Calculated properties

| Compound | Case | Theory | Remark | s-orbital spin population in the atom's PAW sphere [electrons] | p-orbital spin population in the atom's PAW sphere [electrons] |
|---|---|---|---|---|---|
| a-InGaO (In:Ga = 3:1) | O atom (neighbours In at 2.13 Å (which has 6 O), In at 2.17 Å (5 O), In at 2.19 Å (5 O), In at 2.27 Å (6 O); 3.29 Å from the defect) at an O vacancy with one H 3.2 Å away (charge 0; as H on metal; the missing O was bonded to 4 In; the metals nearest to the vacant site are In at 1.9 Å, In at 2.0 Å, In at 2.4 Å, In at 3.8 Å and In at 3.8 Å) | r2SCAN | a learned potential made the glass; it may ionize in a larger cell; this form is never the stable one in HSE06 | 0.005 | 0.034 |
| a-GaZnO (Ga:Zn = 1:1) | O atom (neighbours Ga at 1.91 Å (which has 4 O), Ga at 1.94 Å (4 O), Zn at 2.03 Å (4 O), Zn at 2.19 Å (3 O); 3.31 Å from the defect) at an O vacancy holding one H (charge 0; as H on metal; the missing O was bonded to 1 Ga and 3 Zn; nearest metals Zn at 1.7 Å, Zn at 2.0 Å, Ga at 2.2 Å, Zn at 2.7 Å and Zn at 3.0 Å) | r2SCAN | a learned potential made the glass; it may ionize in a larger cell; this form is never the stable one in HSE06 | 0.006 | 0.034 |